2D heterostructure InOBr/MoSTe by HSE06 with r2SCAN's spin-orbit shift => calculated bandgap of MoSTe 1.49 eV, calculated bandgap of InOBr 3.65 eV
Al on GaAs(001) by r2SCAN with HSE06 band edges (remark: this method failed a lab check: a barrier's change between two contacts on one III–V crystal; this method failed a lab check: a barrier's change between two nitrides or other such compounds on Si or Ge) => Schottky barrier Φ_n 0.588 eV, Schottky barrier Φ_p 0.637 eV; vs experimental value: Al on GaAs: Schottky barrier for electrons = 0.8 eV (n-type, typical value), Schottky barrier for holes = 0.61 eV (single crystal, (100) face, p-type, I-V)
Sr0.5Pb0.5Hf0.5Sn0.5O3/LaAl0.25Y0.75O3 interface, pseudomorphic on Sr0.5Pb0.5Hf0.5Sn0.5O3(001) by a dielectric-dependent hybrid+SOC => valence band offset E_v(Sr0.5Pb0.5Hf0.5Sn0.5O3) − E_v(LaAl0.25Y0.75O3) 0.200 eV, calculated bandgap of Sr0.5Pb0.5Hf0.5Sn0.5O3 4.53 eV, calculated bandgap of LaAl0.25Y0.75O3 6.64 eV
CoPt gate electrode on amorphous Al2O3 by r2SCAN meta-GGA (remark: a learned potential made the glass; this method failed a lab check: effective work function on HfO₂) => EWF 5.00 eV
cubic Ir(110) grown on rhombohedral LaAlO3(10-14) by r2SCAN+rVV10 => minimum interfacial distance 1.98 Å, interface dipole 0.593 eV
P-3m1 La2O3(0001) on P21/c Ba3P14(011) by r2SCAN+rVV10 => ideal work of separation (W_sep) 0.363 J m⁻², minimum interfacial distance 2.67 Å, interface dipole -0.236 eV
SrSnO3/Ba0.5Sr0.5Zr0.75Sn0.25O3 on SrHf0.75Ti0.25O3(001) by a dielectric-dependent hybrid+SOC (remark: this method failed a lab check: barrier for electrons) => conduction band offset E_c(Ba0.5Sr0.5Zr0.75Sn0.25O3) − E_c(SrSnO3) 1.95 eV
rhombohedral Ti2O3(01-12) grown on orthorhombic Gd3NbO7(010) by r2SCAN+rVV10 => minimum interfacial distance 1.82 Å, interface dipole -0.434 eV
α-aluminium oxide [R-3c] by r2SCAN meta-GGA => rigidity modulus 165 GPa, elastic modulus (E) 407 GPa; vs experimental value: shear modulus = 158 GPa (ceramic, 298 K, commercial grade AD-999), Young's modulus = 370 GPa (ceramic, sintered)
Pm-3m Ca3PN(110) on P3221 SiO2(10-11), fit 2 by r2SCAN+rVV10 with HSE06 band edges => valence band offset E_v(Ca3PN) − E_v(SiO2) 4.08 eV, conduction band offset E_c(Ca3PN) − E_c(SiO2) -2.17 eV
δ-Ni2Si(101) on top of cubic Ag2O(110) by r2SCAN+rVV10 with HSE06 band edges (remark: this method failed a lab check: a barrier's change between two metals on one substrate) => Schottky barrier Φ_n 0.211 eV, Schottky barrier Φ_p 0.820 eV
bcc Na(110) grown on hexagonal PrBr3(10-10) by r2SCAN+rVV10 (remark: this method failed a lab check: work of separation) => ideal work of separation (W_sep) 0.271 J m⁻²